As measured, unstrained In2O3 (Ia-3) has a band gap of 2.61 eV. HSE gives bixbyite diindium trioxide (space group Ia-3) ((111) in-plane biaxial strain of -1.5%) a calculated electronic band gap of 2.70 eV. GGA-PBEsol predicts that rhombohedral N1 Pd1 Zr2 (space group R-3m) (at the lattice parameters of Ti2PdN) (remark: doubtful) has an intraband plasma energy for polarisation parallel to the c axis of 3.191 eV and a (ρλ)_c of 22.41 10⁻¹⁶ Ω m². HSE gives kesterite CZGeS ((110) in-plane biaxial strain of -3%) a mean atomic volume of 18.2 Å³/atom. r²SCAN gives Nb3Al5 (space group Pmmm) a mean atomic volume of 16.2 Å³/atom.